Calculations on the reaction aniline → NHPh* + H* (by N-H scission, opening one of the surface's Si-O bonds) on dried amorphous SiO2, with strained, exposed Si and 1.4 free OH per nm² (1.45 nm² cell) with r²SCAN+rVV10 (remark: one patch of a glass that a learned potential made; the slab has a lower form) yield a r(H–O) for the bond formed, product structure of 0.97 Å and a r(N–Si) for the bond formed, product structure of 1.72 Å.